When a (130)-oriented surface of alpha-zinc orthovanadate (outermost layer O (out of ZnO2), subsurface O (out of VO), Zn, half a layer of O, V (out of VO), O, ZnO (out of ZnO2) and O, from the bulk band edges) is calculated with HSE06, the electron affinity is 4.8 eV. When the (010) surface of CuC4ONH7Cl (C2/m) (ending in 2 H over Cl, from the bulk band edges) is calculated with HSE06, the electron affinity is 2.3 eV.